DFT results

amorphous SiO2 with 4.1 OH per nm², band of the torsion of OH bonded to Si (the lower in wavenumber of 2 such; one mode per cell) at the reacting site after the step O-H* + SiMe3(NMe2) → O-SiMe2(NMe2)* + CH4, 1.5 nm² cell / r2SCAN+rVV10 (remark: one small patch, and a learned potential made the glass; noisy force constants; the product may have lower forms) / fraction of the band's vibrational character from the assigned motion 46 %
bare Si(001)-2×1, band of the torsion of SiH2 bonded to Si (mixed with the motion of the slab's own bonds; the lower in wavenumber of 2 such; one mode per cell) at the reacting site after the step Si2H6(g) → Si2H5* + H* (at the two atoms of one dimer (bare Si and bare Ge)), cell area 2.4 nm² / r2SCAN+rVV10 (remark: the product may have lower forms; less sure, as it couples to atoms that were held) / fraction of the band's vibrational character from the assigned motion 31 %